DFT results

## In3Al2N4Sb (space group R3m), under an applied pressure of 4.5 GPa
rSCAN results
electronic density of states near the Fermi level (within about 0.2 eV): 0.128 states/eV per atom

## Co4Ni4N (space group I4/mmm), +3.6% [001] uniaxial strain, lateral dimensions fixed
r²SCAN results
electronic density of states near the Fermi level (within about 0.2 eV): 0.875 states/eV per atom
spin polarization near EF: -70.73 %
maximum local spin moment: 1.770 μ_B

## alpha-Ti3Au (space group Pm-3m)
BLYP results
electronic density of states near the Fermi level (within about 0.2 eV): 1.788 states/eV per atom
Fermi-surface average of vF: 1.696 10⁵ m/s

## HfTi2Cr2N5 (space group R-3m)
PBEsol results
remark: not the ground state
electronic density of states near the Fermi level (within about 0.2 eV): 0.369 states/eV per atom
maximum local spin moment: 1.869 μ_B

## CeNiCd (space group P-62m)
HSE06 results
electronic density of states near the Fermi level (within about 0.2 eV): 0.767 states/eV per atom

## Sc4Rh3Cu (space group P4/mmm)
vdW-DF3-opt1 results
electronic density of states near the Fermi level (within about 0.2 eV): 0.484 states/eV per atom

## Pt2Cu3Au3 (space group P2/m)
vdW-DF-cx results
electronic density of states near the Fermi level (within about 0.2 eV): 0.393 states/eV per atom

## Li2MgCoN2 (space group R3m)
PBEsol+SOC results
remark: not the ground state
electronic density of states near the Fermi level (within about 0.2 eV): 0.410 states/eV per atom
maximum local spin moment: 1.666 μ_B
maximum absolute site-resolved orbital moment m_orb: 0.051 μ_B

## PtZn8 (space group I4/mmm)
MVS results
electronic density of states near the Fermi level (within about 0.2 eV): 0.218 states/eV per atom

## Mg4Sc5Ni (space group P4/mmm), +2% [001] uniaxial strain, lateral dimensions fixed
vdW-DF-C09 results
electronic density of states near the Fermi level (within about 0.2 eV): 1.024 states/eV per atom
E(ε) − E(0): 1.903 meV/atom
σ (uniaxial, tension positive): 1.381 GPa

## NbS2 (space group R-3m), -3% [11-20] uniaxial strain, lateral dimensions fixed
rVV10 results
electronic density of states near the Fermi level (within about 0.2 eV): 0.598 states/eV per atom
Fermi-surface average of vF: 4.351 10⁵ m/s
E(ε) − E(0): 8.247 meV/atom
σ (uniaxial, tension positive): -4.607 GPa

## Ni3RhPt2 (space group P3m1)
HSE06 results
electronic density of states near the Fermi level (within about 0.2 eV): 0.499 states/eV per atom
spin polarization near EF: -20.82 %
maximum local spin moment: 1.234 μ_B